DFT results

A neutral Mg vacancy (VMg) (site 2 of 3) in Mg₅Y₆Bi (space group Immm, no. 71) (24-atom cell, μi = μi(pure element)) was studied in r²SCAN+SOC (remark: doubtful: it includes the strain energy of another functional's geometry), where its energy of formation equals 1.91 eV. Within r²SCAN+D3(BJ)-ATM, Zr₅TaZn₄ (space group P4/mmm, no. 123) is found to have a D(E) averaged from about 0.4 eV below to about 0.4 eV above EF of 0.710 states/eV per atom. Within DFT-r2SCAN, a S-on-P substitution (SP) (site 2 of 5) in In₆AlP₅Sb₂ (space group R3m, no. 160) (x_S = 5%) (remark: doubtful) is found to have a total spin moment ms of the cell of 0.156 μ_B and a maximum site-projected spin moment of 0.017 μ_B. the Ta₅Mo₄Pt (101) surface (space group P4/mmm, no. 123) (6.3 Å thin film) was studied in DFT-r2SCAN, where its γ_surf equals 3.23 J m⁻². Within DFT-PBEsol, a (001)-oriented slab of SrIr₄Ga₂Ge₄ (≈9-Å-thick layer with the outermost Ge substituted by Sn, indices in the ordered crystal's lattice basis) (remark: doubtful) is found to have a D(E) averaged from about 0.2 eV below to about 0.2 eV above EF of 0.364 states/eV per atom. Within DFT-PBEsol, P substituting for O (site 2 of 4) in CaTe3O8 (space group C2/c) (1 in 16) is found to have a total spin moment ms of the cell of 1 μ_B and a maximum site-projected spin moment of 0.159 μ_B. Within DFT-PBEsol, CsKLiSb (space group P2₁/m, no. 11) is found to have an average electron effective mass of 0.18 m₀. Within OFR2, a Cd-on-W substitution (CdW) in orthorhombic tungsten monophosphide (substituted fraction x = 1/16) is found to have a D(E) averaged from about 0.4 eV below to about 0.4 eV above EF of 0.471 states/eV per atom. the YAuSi (112̄0) surface (space group P6₃mc, no. 186) (10.6 Å thin film) was studied in MVS, where its D(E) averaged from about 0.2 eV below to about 0.2 eV above EF equals 0.290 states/eV per atom. Within DFT-PBEsol, Fe substituting for Mn in TiMnRhSn (space group F-43m) (1 in 8) (remark: doubtful: the moment doesn't fit the electron count, so bands are partly filled on this k-mesh) is found to have a total spin moment ms of the cell of 1.222 μ_B and a maximum site-projected spin moment of 1.349 μ_B. Within LAK, Ta₂NbRu₃GeSi₂ (space group Amm2, no. 38) is found to have a D(E) averaged from about 0.4 eV below to about 0.4 eV above EF of 0.553 states/eV per atom. Within MACE-MPA-0 (machine-learned potential), the V₃B₄ (010) surface (space group Immm, no. 71) (6.0 Å thin film) is found to have a γ_surf of 3.89 J m⁻².